Calculated properties

We ran DFT (r2SCAN) on Cu₄ZrSc₂Si₄ (Immm, #71) and found that its unscreened plasma frequency is 2.98 eV, its √⟨v_F²⟩ is 4.06 ×10⁵ m/s, its product of resistivity and mean free path is 25.9 ×10⁻¹⁶ Ω m², its minimum plasma frequency is 2.82 eV, its maximum Drude plasma frequency is 3.18 eV and its ρλ product along the best axis is 24.4 ×10⁻¹⁶ Ω m².

When ScRh3B (Pm-3m) is calculated with DFT (r2SCAN), the unscreened plasma frequency is 3.60 eV, the √⟨v_F²⟩ is 3.15 ×10⁵ m/s and the product of resistivity and mean free path is 12.4 ×10⁻¹⁶ Ω m².

When ZrCuNaTeSe₂ (Cmcm, #63) is calculated with DFT (r2SCAN), the unscreened plasma frequency is 0.41 eV, the √⟨v_F²⟩ is 2.08 ×10⁵ m/s, the product of resistivity and mean free path is 714 ×10⁻¹⁶ Ω m², the minimum plasma frequency is 0.09 eV, the maximum Drude plasma frequency is 0.63 eV and the ρλ product along the best axis is 311 ×10⁻¹⁶ Ω m².

When Ag2Ga5Al5 (C2/m) is calculated with DFT (r2SCAN), the unscreened plasma frequency is 6.98 eV, the √⟨v_F²⟩ is 10.0 ×10⁵ m/s, the product of resistivity and mean free path is 10.9 ×10⁻¹⁶ Ω m², the minimum plasma frequency is 6.20 eV, the maximum Drude plasma frequency is 7.72 eV and the ρλ product along the best axis is 9.05 ×10⁻¹⁶ Ω m².

When Pd₈YP₂ (C2/m, #12) is calculated with DFT (r2SCAN), the unscreened plasma frequency is 3.48 eV, the √⟨v_F²⟩ is 4.32 ×10⁵ m/s, the product of resistivity and mean free path is 18.8 ×10⁻¹⁶ Ω m², the minimum plasma frequency is 3.20 eV, the maximum Drude plasma frequency is 3.75 eV and the ρλ product along the best axis is 16.4 ×10⁻¹⁶ Ω m².

We ran DFT (r2SCAN) on RbHg3F9 (P6/mmm) and found that its unscreened plasma frequency is 2.85 eV, its √⟨v_F²⟩ is 4.43 ×10⁵ m/s, its product of resistivity and mean free path is 27.4 ×10⁻¹⁶ Ω m², its minimum plasma frequency is 2.44 eV, its maximum Drude plasma frequency is 3.53 eV and its ρλ product along the best axis is 19.1 ×10⁻¹⁶ Ω m².

When Ni2RhPd (I4/mmm) is calculated with DFT (r2SCAN), the unscreened plasma frequency is 6.18 eV, the √⟨v_F²⟩ is 4.19 ×10⁵ m/s, the product of resistivity and mean free path is 6.51 ×10⁻¹⁶ Ω m², the minimum plasma frequency is 5.75 eV, the maximum Drude plasma frequency is 6.38 eV and the ρλ product along the best axis is 5.94 ×10⁻¹⁶ Ω m².

We ran DFT (r2SCAN) on Ta₃Ca₂Li₂O₁₀ (I4/mmm, #139) and found that its unscreened plasma frequency is 2.53 eV, its √⟨v_F²⟩ is 4.33 ×10⁵ m/s, its product of resistivity and mean free path is 42.9 ×10⁻¹⁶ Ω m², its minimum plasma frequency is 0.19 eV, its maximum Drude plasma frequency is 3.09 eV and its ρλ product along the best axis is 29.0 ×10⁻¹⁶ Ω m².

We ran DFT (r2SCAN) on Ga₃Ni₂La₂ (C2/m, #12) and found that its unscreened plasma frequency is 3.66 eV, its √⟨v_F²⟩ is 3.86 ×10⁵ m/s, its product of resistivity and mean free path is 15.4 ×10⁻¹⁶ Ω m², its minimum plasma frequency is 3.04 eV, its maximum Drude plasma frequency is 4.05 eV and its ρλ product along the best axis is 13.2 ×10⁻¹⁶ Ω m².

When Pt₃ZrCa₂Si₄ (P4̄m2, #115) is calculated with DFT (r2SCAN), the unscreened plasma frequency is 3.70 eV, the √⟨v_F²⟩ is 5.37 ×10⁵ m/s, the product of resistivity and mean free path is 19.8 ×10⁻¹⁶ Ω m², the minimum plasma frequency is 1.85 eV, the maximum Drude plasma frequency is 4.33 eV and the ρλ product along the best axis is 14.7 ×10⁻¹⁶ Ω m².

When CuCaSrS₃ (Cmcm, #63) is calculated with DFT (r2SCAN), the unscreened plasma frequency is 1.12 eV, the √⟨v_F²⟩ is 1.77 ×10⁵ m/s, the product of resistivity and mean free path is 72.9 ×10⁻¹⁶ Ω m², the minimum plasma frequency is 0.32 eV, the maximum Drude plasma frequency is 1.72 eV and the ρλ product along the best axis is 32.4 ×10⁻¹⁶ Ω m².

We ran DFT (r2SCAN) on Au₃PdMg₄ (R3̄m, #166) and found that its unscreened plasma frequency is 7.17 eV, its √⟨v_F²⟩ is 11.5 ×10⁵ m/s, its product of resistivity and mean free path is 11.5 ×10⁻¹⁶ Ω m², its minimum plasma frequency is 6.18 eV, its maximum Drude plasma frequency is 7.61 eV and its ρλ product along the best axis is 10.4 ×10⁻¹⁶ Ω m².